crystal; space group; theory; result
C10H11NO4S; #2; r2SCAN+rVV10; "electron DOS mass mde 12 m0; conduction band effective density of states Nc at 300 K 1e+21 per cm³; energy separation between the two lowest conduction bands 0.00 eV; effective mass of a hole (m*h) 7.6 m0; hole density-of-states effective mass 8.2 m0; 300 K effective density of valence-band states NV 5.9e+20 per cm³"
Mn2Cm3Sb3O14; #166; r2SCAN+U; "electron DOS mass mde 0.22 m0; conduction band effective density of states Nc at 300 K 2.7e+18 per cm³; energy of the next same-spin conduction band above the lowest conduction band 1.88 eV; separation between the spin-up and spin-down conduction band minima 0.14 eV; effective mass of a hole (m*h) 9.9 m0; hole density-of-states effective mass 6.6 m0"
MnPaF6; #148; r2SCAN+U; "electron DOS mass mde 6.0 m0; conduction band effective density of states Nc at 300 K 3.7e+20 per cm³; energy of the next same-spin conduction band above the lowest conduction band 0.06 eV; separation between the spin-up and spin-down conduction band minima 0.15 eV; hole density-of-states effective mass 35 m0; 300 K effective density of valence-band states NV 5.2e+21 per cm³"
InGa2Cl7; #33; r2SCAN+rVV10; "electron DOS mass mde 4.1 m0; conduction band effective density of states Nc at 300 K 2.1e+20 per cm³; energy separation between the two lowest conduction bands 0.00 eV; effective mass of a hole (m*h) 2.1 m0; hole density-of-states effective mass 2.0 m0; 300 K effective density of valence-band states NV 7.2e+19 per cm³"